| Formula | Case | Theory | Remark | Result |
|---|---|---|---|---|
| Ru(PF$_3$) on the (0001) surface of ruthenium | - | rev-vdW-DF2 | this method missed its lab check; a bond is so stretched that an adsorbate may be little more than its pieces; a ligand is bound by another atom than usual | formation energy relative to Ru(s), HF(g), PH$_3$(g) and H$_2$(g) -1.83 eV |
| F on O's site in amorphous Ga-Zn oxide (Ga:Zn = 1:2) | at an O site originally bonded to Ga at 1.92 Å, Zn at 1.96 Å, Zn at 1.99 Å, Zn at 2.09 Å, Fermi level at the conduction band minimum, against ½F2 and ½O2 | DFT-r2SCAN | a learned potential made the glass; not checked against measurements; one site in one model; includes a lasting rearrangement of the glass | defect formation energy E^f[X^q] for q = +1 -0.80 eV |
| SiCl$_3$ adsorbed on the TiSi$_2$ (131) facet terminated by silicon and titanium (C54 structure, a axis shortest, c axis longest) | - | r2SCAN+rVV10//rev-vdW-DF2 | the same calculation in rev-vdW-DF2 missed its lab check; some starts fell apart, so it may be short-lived | formation energy taking HCl(g), SiH$_4$(g) and H$_2$(g) as reference states -4.49 eV |
| F on O's site in amorphous In-Ga-Zn oxide (In:Ga:Zn = 4:1:1) | at an O site originally bonded to Ga at 1.98 Å, In at 2.11 Å, In at 2.23 Å, In at 2.43 Å, Fermi level at the conduction band minimum, against ½F2 and ½O2 | DFT-r2SCAN | a learned potential made the glass; not checked against measurements; one site in one model; in a larger cell the conduction band may take its electrons; includes a lasting rearrangement of the glass | defect formation energy E^f[X^q] for q = -1 0.66 eV |
| CH$_3$N(C)CH$_2$CNCH$_3$ on the (111) surface of nickel | - | rev-vdW-DF2 | this method missed its lab check | formation energy taking CH$_4$(g), NH$_3$(g) and H$_2$(g) as reference states 4.95 eV |
| Mo(N(CH3)2) adsorbed on Si-terminated hexagonal MoSi2(10-11) | - | optB88-vdW//rev-vdW-DF2 | the same calculation in rev-vdW-DF2 missed its lab check | formation energy relative to Mo(s), CH$_4$(g), NH$_3$(g) and H$_2$(g) 1.33 eV |
| one added water molecule (whole or as two hydroxyls) in amorphous In-Zn oxide (In:Zn = 1:3) | at a site beside a void where it rests at charge 0 as two hydroxyls, with O bonded to Zn at 1.95 Å, In at 2.12 Å, and O bonded to Zn at 1.94 Å, Zn at 2.03 Å, In at 2.24 Å, Fermi level at the conduction band minimum, against water vapour | DD-PBE0 | a learned potential made the glass; not checked against measurements, and a related check on crystals missed; without dispersion; one site in one model | defect formation energy E^f[X^q] for q = 0 -0.56 eV |
| RhCl(CO) adsorbed on Rh(111) precovered with 6.0 CO per nm² | 1.01 nm² cell | rev-vdW-DF2 | this method missed its lab check on clean surfaces | formation energy w.r.t. Rh(s) + CH$_4$(g) + H$_2$O(g) + HCl(g) + H$_2$(g) 0.80 eV; coverage-induced change in adsorption energy from the clean surface (positive if weaker) 0.38 eV |
| Mo(CH2CCH2)Cp(CO)2 adsorbed on Mo(111) | - | r2SCAN+rVV10//rev-vdW-DF2 | the same calculation in rev-vdW-DF2 missed its lab check | formation energy relative to Mo(s), CH$_4$(g), H$_2$O(g) and H$_2$(g) 8.79 eV |
| F interstitial in amorphous In-Zn-O (In:Zn = 5:1) | fluoride bridging three In atoms when the charge is -1, In–F bonds 2.12 Å, 2.19 Å and 2.35 Å long, E$_F$ at the conduction band bottom, F chemical potential taken from ½F$_2$ | HSE06 (relaxed in HSE06) | a learned potential made the glass; not checked against measurements; one site in one model | defect formation energy E^f[X^q] for q = -1 -3.17 eV |
| hole-induced peroxide defect (self-trapped holes, net charge +2) in amorphous In-Ga-Zn oxide of atomic ratio In:Ga:Zn = 2:1:2 | E$_F$ at the conduction band minimum, pristine-film reference, on atoms within a few Å of an O site with states at the VBM (original first shell: 2 In at 2.02 and 2.08 Å, 1 Zn at 2.14 Å) | DD-PBE0 | a learned potential made the glass; not checked against measurements, and a related check on crystals missed; one site in one model; includes a lasting rearrangement of the glass | defect formation energy E^f[X^q] for q = +2 3.61 eV |
| Si-terminated IrSi(011) slab (axes b < a < c) carrying adsorbed CH$_2$CC | - | RPBE//rev-vdW-DF2 | the same calculation in rev-vdW-DF2 missed its lab check | ΔE$_{form}$ (ref. CH$_4$(g) and H$_2$(g)) 5.17 eV |
| CNH on the (111) surface of iridium | - | rev-vdW-DF2 | this method missed its lab check | formation energy taking CH$_4$(g), NH$_3$(g) and H$_2$(g) as reference states 1.47 eV |
| adsorbed CH$_3$CH on Sc–Si-terminated ScSi(010) (lattice constants ordered c < a < b) | - | r2SCAN+rVV10//rev-vdW-DF2 | the same calculation in rev-vdW-DF2 missed its lab check | ΔE$_{form}$ (ref. CH$_4$(g) and H$_2$(g)) 2.12 eV |
| nitrogen substituting for oxygen in amorphous indium gallium zinc oxide (In:Ga:Zn = 1:4:1) | O position with first-shell Ga at 1.87, 2.10 Å and In at 2.18 Å in the undefected host, E$_F$ at the CB minimum, (1/2)N$_2$ and (1/2)O$_2$ as energy references | DD-PBE0 | a learned potential made the glass; not checked against measurements, and a related check on crystals missed; one site in one model | defect formation energy E^f[X^q] for q = +1 6.29 eV; defect formation energy E^f[X^q] for q = -1 3.50 eV |
| H interstitial near the amorphous HfO$_2$/amorphous Al$_2$O$_3$ interface | depth of 4.6 Å in amorphous Al$_2$O$_3$ from interface 2, 1 O neighbor(s) in charge state +1, 2 Al neighbor(s) in charge state -1, E$_F$ = E$_{VBM}$ of a-HfO$_2$, referenced to molecular H$_2$ | HISS | one site in one model; not checked against measurements | E^f (q = +1) -3.38 eV; E^f (q = 0) 2.56 eV; E^f (q = -1) 5.31 eV |
| substitutional chlorine impurity (Cl_O) in an amorphous oxide of In and Ga in the atomic ratio 2:1 | E$_F$ = E$_C$, relative to ½Cl$_2$ and ½O$_2$, O site with In neighbors at 2.08, 2.14, 2.15 and 2.40 Å in the pristine host | HISS | a learned potential made the glass; not checked against measurements; one site in one model | defect formation energy E^f[X^q] for q = +1 2.70 eV |
| near-interfacial V_O in an amorphous HfO$_2$/In$_3$GaZn$_2$O$_8$ bilayer, both layers amorphous | with the Fermi level at the a-In$_3$GaZn$_2$O$_8$ VBM and O$_2$ molecules as reference state, 2.1 Å into a-HfO$_2$ from interface 2, 4 hafnium neighbors | HISS | one site in one model; a lower structure may be missing; not checked against measurements | E^f (q = +2) -2.60 eV |
| fluorine interstitial defect in amorphous In-Ga-Zn oxide of metal composition In:Ga:Zn = 1:3:6 | fluoride bridging three Zn atoms when the charge is -1, Zn–F bonds 2.00 Å, 2.19 Å and 2.26 Å long, E$_F$ at the conduction band bottom, F chemical potential taken from ½F$_2$ | DFT-r2SCAN | a learned potential made the glass; not checked against measurements; one site in one model | defect formation energy E^f[X^q] for q = -1 -3.27 eV |
| V_O filled by one H in amorphous In-Zn-O, In:Zn = 1:2 | site-averaged, Fermi level at the conduction band minimum (n-type limit), ½O$_2$ and ½H$_2$ references | DFT-r2SCAN | a learned potential made the glass; not checked against measurements; some of its traps are shallow in r2SCAN, and may ionise in a larger cell | defect formation energy E^f[X^q] for q = -1 4.87 eV |
| CH$_2$C(CH)NC(CH$_3$)NC(CH$_2$)CH$_2$* on the Ni-terminated δ-Ni$_2$Si(100) surface (axes b < a < c) | - | rev-vdW-DF2 | this method missed its lab check | formation energy taking CH$_4$(g), NH$_3$(g) and H$_2$(g) as reference states 8.23 eV |
| ring-C6 adsorbed on Si-terminated NbSi2(10-12) | ring-C6: a ring of bare carbon atoms | r2SCAN+rVV10//rev-vdW-DF2 | the same calculation in rev-vdW-DF2 missed its lab check; the surface itself rearranges | ΔE$_{form}$ (ref. CH$_4$(g) and H$_2$(g)) 11.04 eV |
| F interstitial in amorphous In-Ga-O (In:Ga = 3:1) | fluoride bridging three In atoms when the charge is -1, In–F bonds 2.09 Å, 2.34 Å and 2.37 Å long, E$_F$ at the conduction band bottom, F chemical potential taken from ½F$_2$ | DD-PBE0 | a learned potential made the glass; not checked against measurements; one site in one model; includes a lasting rearrangement of the glass | defect formation energy E^f[X^q] for q = -1 -3.21 eV |
| atomic O adsorbed on Si-terminated Mo5Si3(110) | - | RPBE//rev-vdW-DF2 | the same calculation in rev-vdW-DF2 missed its lab check | ΔE$_{form}$ (ref. H$_2$O(g) and H$_2$(g)) -0.75 eV |
| additional H2O unit in noncrystalline In$_2$O$_3$ (present as the molecule or as two hydroxyl species) | at a site beside a void where it rests at charge 0 as two hydroxyls, with O bonded to In at 2.18 Å, In at 2.22 Å, In at 2.27 Å, and O bonded to In at 2.19 Å, In at 2.20 Å, In at 2.35 Å, Fermi level at the conduction band minimum, against water vapour | HISS | a learned potential made the glass; not checked against measurements, and a related check on crystals missed; without dispersion; one site in one model | defect formation energy E^f[X^q] for q = 0 -0.84 eV |
| cyclo-[C(CHCH)CCCHCH] on Si-terminated NiSi$_2$(111) | - | optB88-vdW//rev-vdW-DF2 | the same calculation in rev-vdW-DF2 missed its lab check | ΔE$_{form}$ (ref. CH$_4$(g) and H$_2$(g)) 8.58 eV |
| Cl on O's site in amorphous In-Zn oxide (In:Zn = 1:5) | at an O site originally bonded to Zn at 2.00 Å, Zn at 2.11 Å, In at 2.15 Å, In at 2.21 Å, Fermi level at the conduction band minimum, against ½Cl2 and ½O2 | DD-PBE0 | a learned potential made the glass; not checked against measurements; one site in one model | defect formation energy E^f[X^q] for q = +1 1.41 eV |
| Al(CH$_3$CH(CH$_2$)CH$_3$)I on the Al-terminated Al$_3$Ta(110) surface | - | RPBE//rev-vdW-DF2 | the same calculation in rev-vdW-DF2 missed its lab check | formation energy relative to Al(s), CH$_4$(g), HI(g) and H$_2$(g) 1.75 eV |
| one hydrogen atom at an oxygen vacancy site in amorphous InGaZnO$_4$ with a low density of 5.53 g/cm³ | site-averaged, Fermi level at the conduction band minimum (n-type limit), ½O$_2$ and ½H$_2$ references | HSE06 (relaxed in HSE06) | a learned potential made the glass; not checked against measurements | defect formation energy E^f[X^q] for q = +1 3.09 eV |
| AlCpI adsorbed on Al-terminated Al3Ti(110) | - | RPBE//rev-vdW-DF2 | the same calculation in rev-vdW-DF2 missed its lab check | formation energy relative to Al(s), CH$_4$(g), HI(g) and H$_2$(g) 4.77 eV |
| adsorbed Ni(CH$_3$N(CH$_3$)CH$_2$CHN(CH$_3$)CH$_3$) on NiAl(110) with mixed Al/Ni termination | - | optB88-vdW//rev-vdW-DF2 | the same calculation in rev-vdW-DF2 missed its lab check | formation energy relative to Ni(s), CH$_4$(g), NH$_3$(g) and H$_2$(g) 5.20 eV |
| substitutional chlorine impurity (Cl_O) in an amorphous oxide of Ga and Zn in the atomic ratio 5:1 | on a threefold O site with Ga neighbors at 1.84, 1.92 and 1.96 Å in the pristine host, Fermi energy at the conduction band edge, with respect to ½Cl$_2$ and ½O$_2$ | DFT-HSE06 | a learned potential made the glass; not checked against measurements; one site in one model | defect formation energy E^f[X^q] for q = +1 3.07 eV; defect formation energy E^f[X^q] for q = -1 3.84 eV |